Calculated properties

Crystal; Space group; System; Theory; Remark; Result
wurtzite GaN; P63mc; W on Ga's site, charge +3; r²SCAN; such values missed their lab check; "initial-state N 1s core-level binding energy shift relative to the pristine crystal, averaged over 3 atoms at 1.9 Å from the defect center (lower value of 2 inequivalent site types at that distance) 2.26 eV; initial-state ΔEB(N 1s) w.r.t. perfect crystal (one atom at r = 1.9 Å from defect center, higher-valued of 2 site types at this r) 2.35 eV; initial-state chemical shift of the nitrogen 1s binding energy for one atom 3.2 Å from the centre of the defect, referenced to the perfect lattice 1.27 eV"
free-standing (001) slab of polar orthorhombic (Pca21) ZrO2 with 6 cation layers; -; Ge-doped in the outermost cation plane of the positive polar face, 1 Zr replaced per 1×2 cell of 53 Å², 2 OH⁻ per cell added to that face and 2 H⁺ to the negative face, polar axis c; r2SCAN+rVV10; this method missed its lab check; segregation energy from the film's middle (negative if favorable) -1.170 eV per Ge
α-aluminium oxide; R-3c; C_Al–Zn_Al complex, charge +2, C1 symmetry, local vibrational mode: the highest of 3, mainly a stretch of O-C; r²SCAN; its lab check passed, but had no case like this; "change in harmonic wavenumber when the defect's carbon-12 atom is replaced by carbon-13 -41.6 cm-1; harmonic isotopic shift on replacing ¹⁶O with ¹⁸O at a site 1.28 Å from the defect's C -14.5 cm-1"
amorphous Si36F8O68 representing fluorosilicate glass (SiOF) with 7 at.% F; -; one Cl2 molecule, bottleneck of one cell, ring = 9 Si + 9 O, d(bottleneck center–nearest atom) = 2.36 Å in the unperturbed host, guest–host d_min = 2.72 Å for Cl···O; transition-state theory on r2SCAN+rVV10; "not checked against measurements; the glass is a bond-switching model; uncertain by an order of magnitude or more; a real film may be far more permeable"; "log10 of that cell's dilute-gas permeability in mol/(m s Pa) at 200 °C -26.4; log10 of that cell's dilute-gas permeability in mol/(m s Pa) at 400 °C -23.3; log10 of that cell's dilute-gas permeability in mol/(m s Pa) at 900 °C -20.0"